Computed values

ordered In0.4Ga0.6P0.2As0.8(100) slab (Imm2, no. 44), 8.2 Å film by r2SCAN → CBM depth below vacuum 3.90 eV
antifluorite Rb2O(110) slab, 19.0 Å film by PBEsol → CBM depth below vacuum 1.22 eV
indium bismuth selenide In3BiSe (P2_1/m, no. 11), (010) surface, 8.9 Å film by HISS+SOC → CBM depth below vacuum 4.03 eV
La2Se3 (P21/m), (100) surface, 8.2 Å film by PBEsol → CBM depth below vacuum 3.86 eV
Sn2SiGe3(100) slab (I-4m2, no. 119), 8.4 Å film, hydrogen-capped by LDA → CBM depth below vacuum 3.94 eV
rubidium copper oxide RbCuO2 (Cmcm, no. 63), (100) surface, 12.1 Å film by vdW-DF3-opt2 → CBM depth below vacuum 3.22 eV
copper cadmium indium selenide Cu2CdIn2Se5 (Cm, no. 8), (010) surface, 8.3 Å film by HSE12 → CBM depth below vacuum 4.08 eV
InAl2AsSb2(010) slab (Imm2, no. 44), 12.9 Å film by TASK → CBM depth below vacuum 3.71 eV
TiSn3S3Se5 (Pm, no. 6), atomically thin sheet, 2 layers by r²SCAN+rVV10 (remark: doubtful) → CBM depth below vacuum 5.96 eV
Ag2HgGeS2Se2(110) slab (Fmm2, no. 42), 11.5 Å film by PBEsol → CBM depth below vacuum 5.12 eV
Lu2Te3 (R-3), (11-20) surface, 11.0 Å film by r2SCAN → CBM depth below vacuum 4.45 eV
rubidium nickel hydride Rb2NiH4 (I4/mmm, no. 139), (100) surface, 11.7 Å film by r2SCAN → CBM depth below vacuum 1.71 eV
Ti2GeO6 (P42/mnm), (001) surface, 8.8 Å film by HSE06 → CBM depth below vacuum 4.25 eV
strontium zinc arsenide SrZn2As2, thin (100)-oriented layer, about 8 Å thick (on the ordered crystal's own axes), with P for the outermost As by PBEsol → CBM depth below vacuum 3.52 eV
BaAu2SiSe4(001) slab (I222, no. 23), 4.1 Å film by r²SCAN+rVV10 → CBM depth below vacuum 3.26 eV
AgNCO (P21/m), sheet, 3 layers by r²SCAN+D3(BJ) → CBM depth below vacuum 4.30 eV